Simulation summary

Na2GeBr3Cl (Amm2) was studied in r²SCAN, where its enthalpy of formation equals -1.41 eV/atom.